Simulation summary

At the r²SCAN-D4//ωB97X-D3(BJ) level, dissociative electron attachment to gas-phase TiF<sub>2</sub>(NH<sub>3</sub>) yielding F⁻ and TiF(NH<sub>3</sub>) (remark: not checked against measurements; a ground state's spin is unsure) shows a thermochemical onset at 0 K of 3.33 eV.
At the r²SCAN-D4//ωB97X-D3(BJ) level, the electron-induced dipolar dissociation of gaseous Co(NH<sub>2</sub>)<sub>2</sub> into Co(NH<sub>2</sub>)⁺ and NH<sub>2</sub>⁻ (remark: not checked against measurements) shows a thermochemical onset at 0 K of 10.18 eV.